Computed values

Crystal; Symmetry; System; Method; Remark; Result
MnRhP4; P2/m; neutral H interstitial, 24-atom cell, from the pure elements; DFT (LDA); -; energy of formation 0.29 eV
yttrium niobate (YNbO4); P2/c; (001) face, 7.9 Å film; DFT-r2SCAN; -; EA 3.47 eV
YBiAlGaO6; R3; -; MACE-MPA-0 (machine-learned potential); -; "Hill-averaged shear modulus GH 70.78 GPa; polycrystalline Young's modulus (Hill) 180.6 GPa; elastic tensor component C11 288.1 GPa; elastic tensor component C12 134.4 GPa; elastic tensor component C13 64.75 GPa; elastic tensor component C33 172.4 GPa"
Nb2Mn; P-3m1; (0001) face, 14.2 Å film; DFT-PBEsol; doubtful: it includes the strain energy of another functional's geometry; surface energy σ 2.69 J/m2
aluminum arsenide (AlAs); -; neutral Al_As defect, 32-atom cell, As-rich; DFT-PBE; -; energy of formation 4.72 eV
niobium disulphide (NbS2); P63mc; freestanding sheet, 2 layers; DFT-PBEsol; -; work function Φ 5.39 eV
Ge2Si; P3m1; neutral Si_Ge defect (next to 3 Ge and 1 Si), under +4.5% of biaxial strain in the (0001) plane ({111} on the underlying cubic axes), 24-atom cell, Ge-rich; DFT-PBE; doubtful: it includes the strain energy of another functional's geometry; energy of formation -0.11 eV
ordered Sn0.2Si0.8C; R3m; Ge_Si defect (site 4 of 4), 1 in 28; DFT-PBE; -; "a-axis length 3.198 Å; unit-cell parameter c 39.49 Å; mean dopant–neighbour distance over the 4 closest atoms 2.009 Å; relative change in volume per atom 0.417 %"
ordered Ge0.75Si0.25O2; C2/m; Bi_Ge defect (site 1 of 2), 1 in 9; DFT-PBEsol; doubtful; net spin magnetic moment per cell 0.926 Bohr magnetons
Co3Zn2O8; P63mc; -; optB86b-vdW; -; maximum spin magnetic moment on a single atom 0.605 Bohr magnetons
rutile germania; P42/mnm; (001) face, 4.3 Å film; MACE-MPA-0 (machine-learned potential); -; surface energy σ 1.98 J/m2
ordered GaSe0.75S0.25; P3m1; Ge_Ga defect (site 1 of 4), 1 in 16; SevenNet-l3i5+D3(BJ) (machine-learned potential); -; energy of substitution 0.54 eV
Cd2ZnSTe2; P3m1; (11-20) face, 4.3 Å film; DFT-PBE; -; EA 3.18 eV
Sr2HfTiO6; I4/m; (100) surface, 11.2 Å film; PBE+U; -; EA 2.70 eV
TaNbC; P3m1; (11-20) face, 7.8 Å film; DFT-PBEsol; -; work function Φ 3.56 eV
Ni6GaSi; P4/mmm; Cu_Ni defect (next to 4 Ga and 8 Ni), 1 in 24; MACE-MPA-0 (machine-learned potential); -; energy of substitution 0.26 eV
TiVS2; -; (010) slab, about 12 Å thick (on the ordered crystal's own axes), with Hf for the outermost Ti; LDA (VWN); -; DOS near EF (about ±0.2 eV) 0.676 states/eV per atom
CoPtAl2; P21; (001) face, 4.7 Å film; MACE-MPA-0 (machine-learned potential); -; surface energy σ 1.67 J/m2
TiNbGe4; F222; -; DFT-r2SCAN; -; DOS near EF (about ±0.2 eV) 0.321 states/eV per atom
Bi2ScTiO6; R3; -; optB86b-vdW; -; DOS near EF (about ±0.4 eV) 0.276 states/eV per atom
B19 TiPt; Pmma; (100) surface, 6.9 Å film; DFT-r2SCAN; -; theoretical bandgap 0.00 eV
Al7P3Sb4; C2; -; DFT-PBE; -; directionally averaged hole effective mass (harmonic mean) 0.285 mₑ
In3NAs2; Imm2; (100) face, 4.0 Å film; DFT-PBEsol; -; surface energy σ 0.48 J/m2
MnP-type nickel monosilicide; -; (100) face, 7.7 Å film; DFT-PBEsol; doubtful; DOS near EF (about ±0.2 eV) 0.562 states/eV per atom